DFT results

- Lu2Sc2N2O3 (space group Cm): HSE06 (remark: doubtful: it includes the strain energy of another functional's geometry) energy of mixing from Lu4N2O3 and Sc4N2O3 in the C2/m structure 17.17 meV/atom